DFT results

## Zr₂IrRh₃ (R3̄m, No. 166)
PET-OMat-S (machine-learned potential) results
G_H: 92.28 GPa
aggregate Young's modulus Y (VRH): 240.8 GPa
C11: 336.0 GPa
C12: 145.0 GPa
C13: 132.0 GPa
C33: 362.9 GPa

## W3VS6Se2 (P3m1)
rVV10 results
incompressibility: 56 GPa

## CaInAsSe (R3m)
PBEsol results
lowest q = 0 optical phonon frequency ν_opt (minus sign if imaginary): 28.98 cm⁻¹

## Be₂Zn₂STe₃ (Pmm2, No. 25), at a pressure of 0.5 GPa
PBEsol results
electron band mass: 0.33 mₑ

## cubic calcium metasilicate perovskite, (001) biaxial strain, ε = -1.5%
PBEsol results
remark: doubtful
hole effective mass m_h* harmonically averaged over directions: 0.879 mₑ

## CdSnCl₆ (P312, No. 149)
HSE06 results
computed direct band gap: 2.915 eV

## Ba₃ErVS₆ (R3̄c, No. 167)
PBE results
V/N: 26 Å³/atom

## LaNiAl (P6̄m2, No. 187)
rev-vdW-DF2 results
density of electronic states g(E) within roughly 0.2 eV on either side of the Fermi level: 0.948 states/eV per atom
average electron speed at the Fermi level: 3.589 10⁵ m/s

## RbKCu₄Cl₄I₂ (Pm, No. 6)
HSE06 results
computed band gap E_g: 3.5 eV

## Ba4PtNi (C2/m)
PET-OMat-S (machine-learned potential) results
remark: without LO-TO splitting
maximum zone-center phonon frequency (no LO-TO splitting): 112 cm⁻¹

## Li₂CaPbCl₆ (R3, No. 146), uniaxial [0001] strain of +1.5%
PBE0 results
computed direct band gap: 6.020 eV

## Ir₇Al₃ (C2/m, No. 12), (010) biaxial strain, ε = +2%
PBEsol results
V/N: 14 Å³/atom